Relaxed structures from a DFT study of Ru on W's site beside an adatom of H in free-standing monolayer 2H-WSe2

They can include metastable forms and reference structures, such as a clean host or a free molecule. Learned potentials proposed many of the starting structures, and made any amorphous part.

A slab (HRuSe72W35, charge -1), relaxed in r2SCAN+rVV10:
109
Lattice="19.7951 0 0 -9.8975 17.143 0 0 0 19" pbc="T T F"
Se -8.056 16.08 7.141
Se -0.066 1.896 7.336
Se 3.295 1.889 7.291
Se 6.608 1.908 7.292
Se 9.895 1.912 7.32
Se 1.633 4.746 7.311
Se -1.673 4.759 7.32
Se 4.939 4.767 7.31
Se 8.242 4.779 7.321
Se 11.534 4.779 7.334
Se -3.304 7.611 7.337
Se -0.001 7.603 7.334
Se 3.297 7.617 7.329
Se 6.596 7.638 7.331
Se 9.889 7.644 7.337
Se 13.185 7.636 7.339
Se -4.935 10.463 7.325
Se -1.632 10.458 7.326
Se 1.664 10.472 7.332
Se 4.958 10.495 7.347
Se 11.535 10.502 7.338
Se -6.559 13.297 7.318
Se -3.256 13.303 7.301
Se 0.028 13.32 7.324
Se -4.849 16.155 7.258
Se -1.609 16.177 7.302
Se 1.661 16.189 7.332
Se 13.169 1.912 7.351
Se 16.418 1.906 7.373
Se 14.823 4.773 7.353
Se 8.251 10.515 7.358
Se 3.323 13.347 7.361
Se 6.615 13.388 7.391
Se 9.861 13.398 7.38
Se 4.958 16.21 7.381
Se 8.351 16.338 7.637
Ru 0.506 0.016 8.828
W -6.519 17.056 8.906
W 9.9 0 8.984
W 13.167 -0.001 9.021
W 1.604 2.836 8.956
W 4.95 2.847 8.952
W 8.236 2.862 8.974
W 11.519 2.873 9
W 14.795 2.877 9.031
W 18.013 2.892 9.013
W -3.298 5.717 9.008
W -0.007 5.69 8.991
W 3.285 5.698 8.981
W 6.586 5.721 8.982
W 9.884 5.731 8.994
W 13.172 5.737 9.005
W -4.947 8.575 9
W -1.649 8.562 8.996
W 1.65 8.564 8.994
W 4.945 8.574 8.998
W 8.241 8.59 9.004
W 11.538 8.596 9.003
W -6.58 11.413 8.993
W -3.28 11.417 8.985
W 0.012 11.418 8.993
W 3.299 11.428 9.01
W 6.595 11.448 9.024
W 9.91 11.466 9.019
W -8.184 14.327 8.961
W -4.89 14.274 8.955
W -1.628 14.273 8.975
W 1.649 14.288 9.004
W -3.261 17.137 8.954
W 16.378 0.077 9.118
W 4.945 14.307 9.052
W 8.223 14.321 9.095
Se -0.077 1.781 10.546
Se 3.292 1.858 10.582
Se 6.587 1.898 10.625
Se 9.869 1.909 10.65
Se 1.637 4.707 10.644
Se 4.936 4.738 10.633
Se 8.23 4.764 10.645
Se -6.55 13.338 10.624
Se -3.273 13.324 10.642
Se -8.135 16.187 10.628
Se -4.891 16.176 10.617
Se -1.64 16.183 10.638
Se 13.139 1.919 10.683
Se 16.418 1.984 10.738
Se -1.652 4.768 10.686
Se 11.522 4.779 10.665
Se 14.817 4.799 10.676
Se -3.299 7.621 10.667
Se 0.003 7.599 10.653
Se 3.293 7.597 10.653
Se 6.59 7.618 10.658
Se 9.888 7.633 10.663
Se 13.186 7.641 10.666
Se -4.929 10.478 10.661
Se -1.638 10.466 10.657
Se 1.649 10.463 10.665
Se 4.943 10.469 10.674
Se 8.257 10.495 10.676
Se 11.557 10.498 10.672
Se 0.001 13.324 10.657
Se 3.282 13.327 10.683
Se 6.579 13.321 10.718
Se 9.946 13.391 10.674
Se 1.618 16.19 10.672
Se 4.854 16.202 10.739
Se 8.153 16.226 10.879
H 7.178 15.635 11.859

A slab (HRuSe72W35, charge -1, net moment 2 μB), relaxed in r2SCAN+rVV10:
109
Lattice="19.7951 0 0 -9.8975 17.143 0 0 0 19" pbc="T T F"
Se 3.299 1.904 7.243
Se -0.024 2.025 7.192
Se 1.654 4.813 7.24
Se -8.157 16.108 7.193
Se -4.902 16.167 7.24
Se 6.608 1.901 7.261
Se 9.906 1.902 7.286
Se 13.2 1.896 7.313
Se 16.482 1.87 7.335
Se -1.666 4.79 7.275
Se 4.951 4.771 7.261
Se 8.253 4.763 7.281
Se 11.55 4.758 7.296
Se 14.843 4.752 7.305
Se -3.305 7.623 7.29
Se -0.003 7.639 7.276
Se 3.303 7.639 7.275
Se 6.601 7.626 7.286
Se 9.897 7.621 7.296
Se 13.194 7.616 7.298
Se -4.948 10.467 7.29
Se -1.646 10.477 7.285
Se 1.655 10.487 7.288
Se 4.952 10.487 7.299
Se 8.243 10.482 7.314
Se 11.538 10.476 7.305
Se -6.582 13.304 7.275
Se -3.283 13.319 7.276
Se 0.013 13.331 7.287
Se 3.316 13.342 7.32
Se 9.861 13.336 7.335
Se 6.604 13.351 7.335
Se -1.63 16.182 7.275
Se 1.662 16.186 7.299
Se 4.968 16.185 7.335
Se 8.357 16.253 7.558
Ru 0.37 0.214 8.749
W 1.628 2.909 8.883
W 4.947 2.855 8.91
W 8.245 2.853 8.938
W 18.113 2.899 8.944
W 0.005 5.731 8.931
W 3.299 5.726 8.926
W 6.594 5.713 8.938
W -1.651 8.577 8.95
W 1.65 8.579 8.945
W -3.294 11.423 8.95
W 11.567 14.234 8.944
W -4.931 14.281 8.931
W -1.642 14.28 8.945
W -6.564 17.097 8.883
W -3.289 17.135 8.926
W 11.541 2.855 8.962
W 14.841 2.857 8.983
W -3.3 5.725 8.958
W 9.896 5.712 8.954
W 13.194 5.714 8.963
W -4.949 8.571 8.959
W 4.947 8.572 8.951
W 8.244 8.566 8.962
W 11.546 8.567 8.963
W -6.588 11.422 8.958
W 0.002 11.429 8.953
W 3.296 11.424 8.967
W 6.585 11.425 8.982
W 9.895 11.422 8.983
W 1.645 14.284 8.967
W 4.949 14.285 9.008
W 0 17.14 8.951
W 3.291 17.131 8.981
W 16.422 0.006 9.061
W 8.218 14.218 9.061
Se -0.004 1.9 10.533
Se 3.278 1.891 10.537
Se -8.254 16.188 10.533
Se 6.582 1.901 10.587
Se 9.882 1.903 10.615
Se 13.18 1.907 10.638
Se 4.939 4.748 10.587
Se -1.636 4.786 10.613
Se 1.652 4.763 10.588
Se 8.237 4.755 10.606
Se 11.54 4.761 10.623
Se 14.845 4.774 10.631
Se -3.295 7.625 10.622
Se 0.003 7.622 10.607
Se 3.295 7.613 10.606
Se 6.59 7.605 10.615
Se 9.894 7.611 10.624
Se 13.197 7.618 10.626
Se -4.94 10.475 10.622
Se -1.648 10.476 10.617
Se 1.643 10.47 10.622
Se 4.935 10.457 10.632
Se 8.243 10.459 10.639
Se 11.558 10.467 10.631
Se -6.57 13.332 10.614
Se -3.294 13.333 10.607
Se -0.008 13.329 10.622
Se 3.278 13.32 10.642
Se -4.946 16.191 10.588
Se -1.656 16.188 10.606
Se 1.627 16.187 10.632
Se 16.501 1.945 10.658
Se 6.56 13.281 10.692
Se 9.935 13.315 10.659
Se 4.884 16.182 10.692
Se 8.2 16.162 10.813
H 7.224 15.597 11.808

A slab (HRuSe72W35, charge -1, net moment 2 μB), relaxed in HSE06:
109
Lattice="19.7233 0 0 -9.8616 17.0809 0 0 0 19" pbc="T T F"
Se 3.288 1.898 7.248
Se -0.022 2.02 7.196
Se 1.649 4.8 7.243
Se -8.124 16.051 7.197
Se -4.88 16.108 7.243
Se 6.586 1.895 7.264
Se 9.871 1.896 7.29
Se 13.152 1.89 7.318
Se 16.42 1.866 7.339
Se 8.224 4.748 7.284
Se 11.508 4.742 7.3
Se 14.789 4.737 7.309
Se -1.66 4.773 7.281
Se 4.935 4.755 7.264
Se -3.293 7.597 7.294
Se -0.003 7.613 7.28
Se 3.292 7.613 7.279
Se 6.578 7.6 7.29
Se 9.862 7.595 7.3
Se 13.147 7.59 7.302
Se -4.929 10.431 7.294
Se -1.639 10.441 7.289
Se 8.213 10.445 7.318
Se 11.497 10.439 7.309
Se 1.65 10.45 7.291
Se 4.934 10.45 7.303
Se -6.558 13.257 7.282
Se -3.27 13.272 7.28
Se 0.014 13.284 7.291
Se 3.305 13.295 7.324
Se 6.582 13.303 7.339
Se 9.826 13.286 7.339
Se -1.622 16.124 7.279
Se 1.656 16.128 7.303
Se 4.95 16.129 7.339
Se 8.331 16.197 7.56
Ru 0.37 0.214 8.744
W 4.932 2.847 8.909
W 8.217 2.844 8.939
W 1.624 2.904 8.883
W 18.047 2.886 8.944
W 0.007 5.713 8.932
W 3.289 5.707 8.926
W 6.571 5.693 8.939
W 1.644 8.55 8.945
W -4.911 14.231 8.932
W -1.635 14.229 8.945
W 11.522 14.185 8.945
W -6.534 17.035 8.883
W -3.275 17.075 8.927
W 11.5 2.846 8.963
W 14.786 2.849 8.983
W -3.288 5.706 8.959
W 9.861 5.693 8.955
W 13.146 5.695 8.964
W -4.929 8.541 8.96
W -1.644 8.547 8.951
W 4.93 8.542 8.952
W 8.215 8.535 8.963
W 11.505 8.537 8.964
W -6.563 11.38 8.959
W -3.282 11.383 8.951
W 0.003 11.388 8.954
W 3.285 11.384 8.967
W 6.561 11.384 8.982
W 9.861 11.38 8.983
W 1.639 14.233 8.967
W 4.932 14.235 9.009
W 0.001 17.079 8.952
W 3.278 17.07 8.982
W 16.362 0.008 9.061
W 8.19 14.165 9.062
Se 0.001 1.891 10.525
Se 3.266 1.886 10.532
Se -8.224 16.136 10.525
Se 6.559 1.896 10.584
Se 9.847 1.897 10.612
Se 13.132 1.901 10.635
Se 1.648 4.749 10.586
Se 4.922 4.732 10.584
Se 8.208 4.739 10.603
Se 11.499 4.745 10.621
Se -1.629 4.769 10.608
Se 14.791 4.759 10.628
Se -3.282 7.599 10.62
Se 0.004 7.596 10.604
Se 3.284 7.587 10.603
Se 6.567 7.579 10.612
Se 9.859 7.585 10.621
Se 13.15 7.592 10.623
Se -4.922 10.438 10.62
Se -1.641 10.439 10.614
Se 1.637 10.433 10.619
Se 4.917 10.42 10.629
Se 8.213 10.421 10.635
Se 11.517 10.429 10.628
Se -6.546 13.286 10.609
Se -3.281 13.286 10.604
Se -0.007 13.282 10.619
Se 3.267 13.273 10.638
Se -4.924 16.133 10.586
Se -1.649 16.131 10.603
Se 1.621 16.129 10.629
Se 16.441 1.943 10.655
Se 6.536 13.233 10.689
Se 9.903 13.265 10.656
Se 4.866 16.124 10.69
Se 8.166 16.102 10.804
H 7.2 15.544 11.804

A slab (HRuSe72W35, charge -1), relaxed in HSE06:
109
Lattice="19.7233 0 0 -9.8616 17.0809 0 0 0 19" pbc="T T F"
Se -0.027 2.027 7.192
Se 1.647 4.8 7.241
Se -8.123 16.044 7.195
Se -4.882 16.107 7.242
Se 3.284 1.895 7.251
Se 6.583 1.894 7.261
Se 9.87 1.895 7.285
Se 13.152 1.889 7.312
Se 16.424 1.866 7.34
Se 8.222 4.746 7.28
Se 11.508 4.742 7.296
Se 14.788 4.734 7.306
Se -1.66 4.771 7.281
Se 4.933 4.753 7.261
Se -3.294 7.595 7.292
Se -0.005 7.613 7.276
Se 3.291 7.613 7.274
Se 6.577 7.599 7.285
Se 9.861 7.594 7.296
Se 13.146 7.589 7.298
Se -4.931 10.431 7.292
Se -1.641 10.44 7.286
Se 8.212 10.444 7.312
Se 11.494 10.438 7.306
Se 1.649 10.45 7.287
Se 4.934 10.451 7.298
Se -6.561 13.258 7.282
Se -3.272 13.271 7.277
Se 0.013 13.283 7.287
Se 3.305 13.295 7.319
Se 6.583 13.304 7.337
Se 9.828 13.288 7.34
Se -1.623 16.124 7.275
Se 1.656 16.128 7.298
Se 4.952 16.129 7.336
Se 8.364 16.215 7.587
Ru 0.412 0.241 8.758
W 4.932 2.847 8.908
W 8.215 2.843 8.935
W 1.612 2.906 8.884
W 18.052 2.887 8.948
W 0.006 5.715 8.93
W 3.289 5.708 8.923
W 6.57 5.692 8.934
W -1.645 8.547 8.947
W 1.643 8.55 8.941
W 4.929 8.543 8.947
W -3.283 11.382 8.947
W 0.002 11.388 8.949
W -4.91 14.228 8.931
W -1.636 14.229 8.941
W 11.524 14.186 8.949
W -6.54 17.024 8.885
W -3.274 17.075 8.924
W 0.001 17.078 8.947
W 11.5 2.845 8.959
W 14.783 2.848 8.98
W -3.29 5.704 8.957
W 9.86 5.692 8.95
W 13.146 5.694 8.96
W -4.932 8.54 8.957
W 8.214 8.535 8.959
W 11.504 8.536 8.96
W -6.567 11.379 8.957
W 3.284 11.384 8.962
W 6.562 11.382 8.978
W 9.857 11.377 8.981
W 1.64 14.232 8.962
W 4.931 14.234 9.004
W 3.277 17.072 8.978
W 16.371 0.002 9.058
W 8.189 14.175 9.058
Se 0.001 1.91 10.541
Se 3.264 1.885 10.528
Se -8.211 16.127 10.54
Se 6.558 1.895 10.581
Se 9.846 1.896 10.607
Se 13.131 1.9 10.633
Se 4.92 4.731 10.581
Se 8.207 4.738 10.599
Se 11.497 4.744 10.617
Se -1.63 4.773 10.608
Se 1.649 4.754 10.584
Se 14.789 4.756 10.626
Se -3.284 7.599 10.616
Se 0.003 7.598 10.602
Se 3.284 7.588 10.599
Se 6.565 7.578 10.607
Se 9.858 7.583 10.617
Se 13.149 7.591 10.62
Se -4.923 10.437 10.617
Se -1.642 10.439 10.61
Se 1.637 10.433 10.614
Se 4.917 10.42 10.624
Se 8.211 10.419 10.633
Se 11.514 10.428 10.626
Se -6.544 13.282 10.609
Se -3.28 13.284 10.602
Se -0.007 13.281 10.614
Se 3.267 13.273 10.634
Se -4.921 16.131 10.584
Se -1.648 16.13 10.599
Se 1.621 16.128 10.624
Se 16.441 1.941 10.65
Se 6.536 13.233 10.684
Se 9.901 13.265 10.652
Se 4.867 16.124 10.684
Se 8.169 16.103 10.809
H 7.204 15.546 11.808

A slab (HRuSe72W35, charge -2, net moment 1 μB), relaxed in r2SCAN+rVV10:
109
Lattice="19.7951 0 0 -9.8975 17.143 0 0 0 19" pbc="T T F"
Se -8.065 16.07 7.138
Se 3.298 1.894 7.275
Se 6.611 1.903 7.285
Se 9.903 1.906 7.315
Se 13.181 1.901 7.347
Se -0.067 1.974 7.273
Se -1.672 4.787 7.296
Se 1.643 4.785 7.278
Se 4.943 4.77 7.295
Se 8.247 4.772 7.313
Se 11.542 4.77 7.328
Se 14.831 4.765 7.345
Se -3.306 7.619 7.327
Se -0.002 7.623 7.319
Se 3.299 7.63 7.311
Se 6.598 7.635 7.321
Se 9.892 7.637 7.332
Se 13.189 7.629 7.333
Se -4.938 10.464 7.322
Se -1.635 10.466 7.318
Se 1.661 10.48 7.322
Se 4.953 10.492 7.338
Se 11.534 10.493 7.336
Se -6.557 13.293 7.305
Se -3.259 13.305 7.298
Se 0.026 13.322 7.318
Se -4.851 16.152 7.25
Se -1.607 16.176 7.298
Se 1.669 16.184 7.329
Se 16.438 1.889 7.364
Se 8.243 10.504 7.351
Se 3.323 13.345 7.359
Se 6.6 13.366 7.364
Se 9.865 13.379 7.38
Se 4.974 16.196 7.376
Se 8.41 16.316 7.679
Ru 0.576 0.168 8.785
W 4.95 2.85 8.936
W 1.603 2.885 8.92
W -6.52 17.053 8.892
W -3.26 17.132 8.947
W 8.241 2.855 8.965
W 11.528 2.865 8.994
W 14.812 2.865 9.021
W 18.024 2.925 8.985
W -3.291 5.724 8.996
W -0.003 5.709 8.969
W 3.288 5.716 8.962
W 6.588 5.718 8.97
W 9.891 5.723 8.986
W 13.18 5.729 8.998
W -4.948 8.574 8.993
W -1.65 8.57 8.986
W 1.651 8.573 8.981
W 4.943 8.572 8.987
W 8.24 8.582 8.997
W 11.543 8.584 8.996
W -6.58 11.417 8.987
W -3.281 11.418 8.98
W 0.01 11.422 8.986
W 3.295 11.424 9.003
W 6.583 11.443 9.019
W 9.901 11.446 9.014
W -8.18 14.284 8.958
W -4.898 14.272 8.951
W -1.627 14.274 8.971
W 1.647 14.284 9
W 4.953 14.292 9.049
W 0.009 17.139 8.979
W 3.284 17.13 9.017
W 16.396 0.055 9.107
W 8.183 14.24 9.1
Se -0.063 1.838 10.523
Se 3.282 1.868 10.554
Se 6.583 1.898 10.611
Se 9.875 1.905 10.642
Se 1.643 4.732 10.625
Se 4.933 4.74 10.615
Se 8.232 4.759 10.634
Se 0.004 7.608 10.638
Se 3.292 7.604 10.641
Se 6.588 7.611 10.647
Se -6.549 13.333 10.628
Se -3.276 13.326 10.635
Se -8.159 16.173 10.601
Se -4.903 16.18 10.608
Se -1.64 16.183 10.632
Se 13.155 1.912 10.673
Se 16.45 1.972 10.714
Se -1.643 4.785 10.67
Se 11.53 4.771 10.657
Se 14.83 4.79 10.664
Se -3.297 7.624 10.657
Se 9.89 7.625 10.654
Se 13.191 7.632 10.66
Se -4.932 10.477 10.654
Se -1.64 10.47 10.65
Se 1.646 10.464 10.658
Se 4.936 10.459 10.666
Se 8.248 10.481 10.67
Se 11.556 10.487 10.663
Se -0.001 13.324 10.653
Se 3.28 13.323 10.676
Se 6.554 13.291 10.744
Se 9.952 13.364 10.666
Se 1.626 16.186 10.665
Se 4.875 16.192 10.734
Se 8.2 16.201 10.827
H 7.254 15.663 11.862

A slab (HRuSe72W35, net moment 1 μB), relaxed in r2SCAN+rVV10:
109
Lattice="19.7951 0 0 -9.8975 17.143 0 0 0 19" pbc="T T F"
Se 3.296 1.886 7.84
Se 6.597 1.901 7.832
Se 9.881 1.908 7.833
Se 13.153 1.916 7.834
Se 16.384 1.968 7.783
Se 1.634 4.748 7.824
Se -1.663 4.758 7.817
Se 4.937 4.754 7.841
Se 8.234 4.767 7.835
Se 11.524 4.776 7.832
Se 14.813 4.796 7.834
Se -3.301 7.615 7.833
Se 0 7.605 7.841
Se 3.296 7.612 7.835
Se 6.591 7.623 7.834
Se 9.885 7.63 7.836
Se 13.185 7.633 7.833
Se -4.933 10.465 7.834
Se -1.634 10.465 7.834
Se 1.659 10.471 7.833
Se 4.953 10.481 7.836
Se 8.246 10.491 7.841
Se 11.549 10.481 7.832
Se -6.554 13.305 7.835
Se -3.265 13.315 7.829
Se 0.019 13.327 7.833
Se 3.314 13.342 7.842
Se 6.594 13.35 7.809
Se 9.919 13.345 7.843
Se -8.118 16.118 7.773
Se -4.9 16.169 7.837
Se -1.628 16.183 7.834
Se 1.66 16.194 7.834
Se 4.962 16.206 7.819
Se -0.021 1.832 7.913
Se 8.356 16.252 7.941
W 9.907 0.003 9.5
W 13.202 0.007 9.5
W 16.436 0.092 9.5
H 17.951 1.075 9.502
W 4.946 2.841 9.5
W 1.657 2.867 9.5
W 8.236 2.859 9.5
W 11.517 2.872 9.5
W 14.783 2.893 9.5
W 18.025 2.881 9.5
W -0.013 5.689 9.5
W 3.279 5.706 9.5
W 6.587 5.718 9.5
W 9.881 5.724 9.5
W 13.169 5.735 9.5
W 16.487 5.715 9.5
W -1.65 8.562 9.5
W 1.653 8.566 9.5
W 4.945 8.571 9.5
W 8.238 8.58 9.5
W 11.539 8.581 9.5
W 14.847 8.566 9.5
W -6.582 11.41 9.5
W -3.279 11.416 9.5
W 0.014 11.422 9.5
W 3.305 11.428 9.5
W 9.909 11.437 9.5
W 6.593 11.455 9.5
W 8.224 14.238 9.5
W -8.187 14.273 9.5
W -4.905 14.26 9.5
W -1.627 14.276 9.5
W 1.659 14.29 9.5
W 4.971 14.309 9.5
Ru -9.57 17.035 9.5
W -6.56 17.101 9.5
W -3.271 17.14 9.5
Se -0.021 1.832 11.086
Se 8.356 16.252 11.059
Se 3.296 1.887 11.16
Se 6.597 1.901 11.168
Se 9.881 1.908 11.166
Se 13.152 1.916 11.165
Se 16.384 1.968 11.217
Se 1.634 4.748 11.175
Se -1.663 4.758 11.183
Se 4.937 4.754 11.159
Se 8.234 4.767 11.164
Se 11.524 4.776 11.168
Se 14.813 4.796 11.166
Se -3.3 7.615 11.167
Se 0 7.605 11.159
Se 3.296 7.612 11.165
Se 6.591 7.623 11.166
Se 9.886 7.63 11.164
Se 13.185 7.633 11.167
Se -4.932 10.465 11.166
Se -1.634 10.465 11.165
Se 1.659 10.471 11.166
Se 4.953 10.481 11.163
Se 8.246 10.491 11.159
Se 11.549 10.481 11.168
Se -6.554 13.305 11.165
Se -3.265 13.315 11.171
Se 0.019 13.327 11.166
Se 3.313 13.342 11.157
Se 6.594 13.35 11.191
Se 9.919 13.345 11.157
Se -8.118 16.119 11.227
Se -4.9 16.169 11.163
Se -1.628 16.183 11.165
Se 1.66 16.194 11.165
Se 4.962 16.206 11.181

A slab (HRuSe72W35, net moment 1 μB), relaxed in HSE06:
109
Lattice="19.7233 0 0 -9.8616 17.0809 0 0 0 19" pbc="T T F"
Se 3.283 1.881 7.843
Se 6.572 1.894 7.835
Se 9.844 1.901 7.837
Se 13.103 1.908 7.839
Se 16.323 1.961 7.791
Se -1.66 4.742 7.82
Se 1.627 4.731 7.828
Se 4.918 4.738 7.844
Se 8.203 4.75 7.839
Se 11.481 4.758 7.836
Se 14.758 4.778 7.839
Se -3.29 7.588 7.837
Se -0.002 7.577 7.845
Se 3.282 7.584 7.838
Se 6.566 7.596 7.837
Se 9.848 7.603 7.839
Se 13.136 7.606 7.837
Se -4.915 10.426 7.837
Se -1.63 10.427 7.838
Se 1.651 10.433 7.837
Se 4.932 10.442 7.84
Se 11.506 10.443 7.836
Se 8.214 10.453 7.844
Se -6.529 13.254 7.838
Se -3.254 13.267 7.833
Se 0.018 13.278 7.838
Se 3.299 13.293 7.847
Se 6.565 13.299 7.811
Se 9.881 13.298 7.85
Se -8.087 16.058 7.782
Se -4.881 16.11 7.84
Se -1.622 16.124 7.837
Se 1.652 16.135 7.838
Se 4.941 16.147 7.823
Se -0.024 1.818 7.925
Se 8.334 16.199 7.955
W 9.87 0.002 9.5
W 13.152 0.005 9.501
W 16.373 0.09 9.501
H 17.893 1.069 9.502
W 4.928 2.832 9.499
W 8.204 2.849 9.5
W 1.648 2.858 9.5
W 11.473 2.861 9.501
W 14.727 2.884 9.501
W 17.958 2.874 9.501
W -0.015 5.668 9.5
W 3.266 5.685 9.499
W 6.562 5.698 9.499
W 9.844 5.704 9.5
W 13.12 5.715 9.501
W 16.427 5.696 9.501
W -1.646 8.531 9.5
W 1.645 8.535 9.5
W 4.925 8.54 9.5
W 8.206 8.549 9.5
W 14.792 8.535 9.5
W 11.496 8.55 9.5
W -6.558 11.368 9.5
W -3.269 11.375 9.5
W 0.012 11.38 9.5
W 3.291 11.386 9.501
W 6.566 11.412 9.501
W 9.871 11.394 9.5
W -8.152 14.218 9.5
W -4.888 14.208 9.5
W -1.622 14.224 9.5
W 1.651 14.239 9.501
W 8.185 14.186 9.501
W 4.95 14.256 9.501
Ru -9.534 16.976 9.5
W -6.533 17.042 9.5
W -3.258 17.078 9.5
Se 8.335 16.199 11.047
Se -0.023 1.818 11.076
Se 3.283 1.881 11.156
Se 6.572 1.894 11.164
Se 9.843 1.901 11.163
Se 13.103 1.908 11.163
Se 16.323 1.961 11.211
Se -1.66 4.743 11.181
Se 1.627 4.731 11.172
Se 4.918 4.738 11.155
Se 8.202 4.75 11.161
Se 11.481 4.759 11.164
Se 14.758 4.779 11.163
Se -3.29 7.588 11.164
Se -0.002 7.577 11.155
Se 3.282 7.584 11.161
Se 6.565 7.595 11.163
Se 9.848 7.603 11.161
Se 13.135 7.606 11.164
Se -4.915 10.426 11.163
Se -1.63 10.427 11.163
Se 1.651 10.432 11.163
Se 4.932 10.441 11.161
Se 11.506 10.443 11.164
Se 8.214 10.453 11.156
Se -6.528 13.254 11.162
Se -3.255 13.267 11.167
Se 0.017 13.278 11.163
Se 3.299 13.293 11.155
Se 6.565 13.298 11.191
Se 9.882 13.298 11.151
Se -8.086 16.058 11.218
Se -4.881 16.111 11.159
Se -1.622 16.124 11.163
Se 1.651 16.135 11.163
Se 4.941 16.147 11.179

A slab (HRuSe72W35, charge +1), relaxed in HSE06:
109
Lattice="19.7233 0 0 -9.8616 17.0809 0 0 0 19" pbc="T T F"
Se -0.013 1.943 7.204
Se 3.295 1.902 7.211
Se 6.587 1.9 7.229
Se 9.874 1.901 7.249
Se 8.228 4.749 7.245
Se 1.646 4.771 7.22
Se 4.94 4.753 7.229
Se 0 7.601 7.243
Se 3.294 7.601 7.242
Se 6.584 7.599 7.249
Se -3.278 13.278 7.242
Se -8.185 16.096 7.203
Se -4.906 16.119 7.218
Se -1.631 16.132 7.241
Se 13.162 1.9 7.272
Se 16.435 1.861 7.305
Se 11.512 4.745 7.259
Se 14.795 4.735 7.27
Se -1.652 4.751 7.252
Se -3.29 7.591 7.257
Se 9.867 7.596 7.259
Se 13.149 7.591 7.263
Se -4.931 10.434 7.257
Se -1.64 10.439 7.25
Se 1.652 10.445 7.251
Se 4.94 10.447 7.26
Se 8.227 10.447 7.271
Se 11.499 10.444 7.269
Se -6.572 13.273 7.251
Se 0.011 13.287 7.25
Se 3.303 13.293 7.269
Se 6.592 13.305 7.307
Se 9.83 13.301 7.304
Se 1.657 16.134 7.259
Se 4.958 16.135 7.307
Se 8.249 16.149 7.384
Ru 0.128 0.072 8.749
W 6.576 0.002 8.893
W 9.864 0.003 8.911
W 13.145 0.006 8.935
W 4.934 2.848 8.882
W 8.22 2.847 8.903
W 11.508 2.849 8.923
W 14.797 2.846 8.945
W -1.638 2.855 8.923
W 1.635 2.86 8.863
W -3.286 5.696 8.923
W 0.007 5.7 8.901
W 3.291 5.692 8.894
W 6.577 5.694 8.903
W 9.865 5.694 8.917
W 13.152 5.693 8.926
W -4.929 8.541 8.922
W -1.641 8.541 8.913
W 1.647 8.541 8.907
W 4.936 8.539 8.912
W 8.222 8.54 8.923
W 11.507 8.542 8.926
W -6.571 11.385 8.923
W -3.284 11.387 8.912
W 0.004 11.388 8.912
W 3.291 11.388 8.922
W 6.579 11.379 8.935
W 9.864 11.391 8.945
W -8.207 14.233 8.922
W -4.921 14.235 8.899
W -1.64 14.235 8.906
W 1.647 14.235 8.922
W -6.565 17.065 8.862
W 4.927 14.231 8.958
W 8.207 14.245 9.013
W 6.578 17.064 9.014
Se 0.006 1.838 10.486
Se 3.279 1.891 10.523
Se -8.265 16.166 10.485
Se 6.567 1.899 10.555
Se 9.854 1.899 10.575
Se 13.14 1.905 10.599
Se 16.45 1.924 10.618
Se 1.648 4.735 10.553
Se 4.93 4.736 10.556
Se 8.215 4.741 10.57
Se 11.503 4.747 10.585
Se -1.628 4.76 10.577
Se 14.796 4.755 10.595
Se -3.28 7.597 10.583
Se 0.007 7.592 10.57
Se 3.288 7.582 10.566
Se 6.573 7.582 10.575
Se 9.863 7.587 10.585
Se 13.152 7.593 10.587
Se -4.922 10.44 10.582
Se -1.639 10.44 10.575
Se 1.643 10.433 10.576
Se 4.925 10.423 10.585
Se 8.221 10.426 10.599
Se 11.517 10.435 10.594
Se 6.549 13.242 10.619
Se -6.552 13.29 10.576
Se -3.282 13.29 10.569
Se -0.004 13.285 10.575
Se 3.27 13.274 10.598
Se 9.893 13.283 10.618
Se -4.936 16.138 10.552
Se -1.65 16.136 10.565
Se 1.628 16.133 10.585
Se 4.881 16.13 10.619
Se 8.109 16.068 10.868
H 7.088 15.477 11.797
